{"formula": "ScHf2Al2", "sg": "P4/mbm", "xc": "r²SCAN", "λ_dip (reflectance) [nm]": 420, "reflectivity at the dip wavelength [%]": 38}
{"formula": "AuIn2Se", "sg": "Cmc21", "xc": "r2SCAN+rVV10", "λ_dip (reflectance) [nm]": 610, "reflectivity at the dip wavelength [%]": 49}
{"formula": "PtZn2Al6", "sg": "Immm", "xc": "r²SCAN", "λ_dip (reflectance) [nm]": 680, "reflectivity at the dip wavelength [%]": 35}
{"formula": "Y4Ru7Ge6", "sg": "Im-3m", "xc": "r²SCAN", "λ_dip (reflectance) [nm]": 480, "reflectivity at the dip wavelength [%]": 46}
{"formula": "Tb4ZrAl15", "sg": "R-3m", "xc": "r²SCAN", "λ_dip (reflectance) [nm]": 610, "reflectivity at the dip wavelength [%]": 56}
{"formula": "Sc3Pt4Ge4", "sg": "Immm", "xc": "r²SCAN", "λ_dip (reflectance) [nm]": 470, "reflectivity at the dip wavelength [%]": 44}
{"formula": "Mg2Zn2Sn", "sg": "Cmmm", "xc": "r²SCAN", "λ_dip (reflectance) [nm]": 660, "reflectivity at the dip wavelength [%]": 72}
{"formula": "brownmillerite-type Ca2MnAlO5", "xc": "r2SCAN+U", "λ_dip (reflectance) [nm]": 440, "reflectivity at the dip wavelength [%]": 7}
{"formula": "NbAuZn", "sg": "I4mm", "xc": "r²SCAN", "λ_dip (reflectance) [nm]": 470, "reflectivity at the dip wavelength [%]": 48}
{"formula": "LaGe", "sg": "Cmcm", "xc": "r²SCAN", "λ_dip (reflectance) [nm]": 490, "reflectivity at the dip wavelength [%]": 42}
{"formula": "MgPd2Sn", "sg": "P4/mmm", "xc": "r²SCAN", "λ_dip (reflectance) [nm]": 420, "reflectivity at the dip wavelength [%]": 36}
{"formula": "ZrTaSn", "sg": "P4/nmm", "xc": "r²SCAN", "λ_dip (reflectance) [nm]": 440, "reflectivity at the dip wavelength [%]": 48}
{"formula": "Mg3Ni2Si4", "sg": "C2/m", "xc": "r²SCAN", "λ_dip (reflectance) [nm]": 560, "reflectivity at the dip wavelength [%]": 48}
{"formula": "SmCuSb2", "sg": "P4/nmm", "xc": "r²SCAN", "λ_dip (reflectance) [nm]": 480, "reflectivity at the dip wavelength [%]": 46}
{"formula": "Sc6CrSb2", "sg": "P-62m", "xc": "r²SCAN", "λ_dip (reflectance) [nm]": 450, "reflectivity at the dip wavelength [%]": 38}
{"formula": "SrCoGe3", "sg": "I4mm", "xc": "r²SCAN", "λ_dip (reflectance) [nm]": 400, "reflectivity at the dip wavelength [%]": 44}
{"formula": "Sc3Te2Se", "sg": "C2/m", "xc": "r²SCAN", "λ_dip (reflectance) [nm]": 540, "reflectivity at the dip wavelength [%]": 19}
{"formula": "CuHfSnS4", "sg": "Imma", "xc": "r²SCAN", "λ_dip (reflectance) [nm]": 540, "reflectivity at the dip wavelength [%]": 27}
{"formula": "Sr2Pd4PtSb3", "sg": "P-4m2", "xc": "r²SCAN", "λ_dip (reflectance) [nm]": 390, "reflectivity at the dip wavelength [%]": 28}
{"formula": "Ca3Al3P", "sg": "P21/m", "xc": "r²SCAN", "λ_dip (reflectance) [nm]": 730, "reflectivity at the dip wavelength [%]": 44}
{"formula": "MgNiGe", "sg": "Pnma", "xc": "r²SCAN", "λ_dip (reflectance) [nm]": 420, "reflectivity at the dip wavelength [%]": 40}
{"formula": "Ca2RhAg", "sg": "Fm-3m", "xc": "r²SCAN", "λ_dip (reflectance) [nm]": 650, "reflectivity at the dip wavelength [%]": 63}
{"formula": "Sr2RhCu", "sg": "Amm2", "xc": "r²SCAN", "λ_dip (reflectance) [nm]": 440, "reflectivity at the dip wavelength [%]": 44}
{"formula": "Ti3TaCo2", "sg": "P4/mmm", "xc": "r²SCAN", "λ_dip (reflectance) [nm]": 530, "reflectivity at the dip wavelength [%]": 51}